LiOH·H2O in Cm by r²SCAN+rVV10 → ρ 1.57 g/cm^3, energy relative to competing phases 43 meV/atom, cohesive energy 3.73 eV/atom [experiment: LiOH(H2O) (monoclinic, C2/m): density = 1.51 g/cm³]
KNiPO4·H2O in Pmn2_1 by r²SCAN+U → ρ 3.26 g/cm^3, energy relative to competing phases -15 meV/atom
Lu2Hf2O7 in P-1, NM calculation by r²SCAN → ρ 9.99 g/cm^3, cohesive energy 7.57 eV/atom [experiment: Lu2Hf2O7 (disordered fluorite, Fm-3m): density = 9.4 g/cm³ (approximate value)]
AgHgO2 in P2_1/c by r²SCAN → ρ 9.32 g/cm^3, energy relative to competing phases 18 meV/atom, cohesive energy 2.52 eV/atom, DOS at the Fermi level 0.23 per eV per atom
NbAuAl in Cmcm by r²SCAN → ρ 10.67 g/cm^3, cohesive energy 4.88 eV/atom, DOS at the Fermi level 0.46 per eV per atom
ZnIrF7 in Imma by r²SCAN → ρ 4.77 g/cm^3, energy relative to competing phases -2 meV/atom, cohesive energy 3.60 eV/atom
PbF3 in P1 by r²SCAN+rVV10 → ρ 8.01 g/cm^3, cohesive energy 3.77 eV/atom
La2Mn2GaGe3 in I-4m2 by r²SCAN → ρ 6.66 g/cm^3, energy relative to competing phases 17 meV/atom, cohesive energy 4.31 eV/atom, DOS at the Fermi level 0.30 per eV per atom
BaSrTi2O6 in Fm-3m by r²SCAN → ρ 5.60 g/cm^3, cohesive energy 6.44 eV/atom
Rb2PdS3 in P2_1/m by optB86b-vdW → ρ 3.76 g/cm^3
Pd2I5Br in Cc by r²SCAN+rVV10 → ρ 6.08 g/cm^3, energy relative to competing phases 18 meV/atom, cohesive energy 2.43 eV/atom
Co9Ni4H3 in R-3m by r²SCAN → ρ 8.76 g/cm^3, energy relative to competing phases 50 meV/atom, cohesive energy 4.23 eV/atom, DOS at the Fermi level 0.71 per eV per atom
K3NiO4 in I-42m by r²SCAN → ρ 2.70 g/cm^3, energy relative to competing phases 146 meV/atom, cohesive energy 3.44 eV/atom
KMn2O4 in P1 by r²SCAN+U → ρ 3.75 g/cm^3, energy relative to competing phases 43 meV/atom
GdTi3(BO3)4 in R32 by r²SCAN → ρ 4.28 g/cm^3, energy relative to competing phases 36 meV/atom, cohesive energy 6.81 eV/atom
BaSrPdF6 in Aea2 by r²SCAN → ρ 4.88 g/cm^3, energy relative to competing phases 14 meV/atom, cohesive energy 4.75 eV/atom